First-principles data

r²SCAN predicts that Pd2NiSb4 in R-3m has a density of states within about 0.2 eV of the Fermi level of 0.498 states/eV per atom.
HSE06+D3(BJ) predicts that Sb2S3 in P21/m (remark: doubtful) has a mean electron mass of 0.30 m_e.
GFN1-xTB (tight binding) gives SnSi5N8 in F-43m an elastic constant C44 of 146.5 GPa, a Poisson's ratio (Hill average) of 0.230, a Vickers hardness (empirical estimate) of 19.95 GPa, a longitudinal speed of sound in a polycrystal of 8.988 km/s, a transverse speed of sound in a polycrystal of 5.321 km/s and an elastic Debye temperature of 830.4 K.
r²SCAN predicts that AlPtCuTi in F-43m has a density of 9.697 g/cm³, a mean distance to the nearest neighbour of 2.647 Å, a lattice constant a of 6.113 Å and a mean distance from the Cu site to its 12 nearest neighbours of 2.783 Å.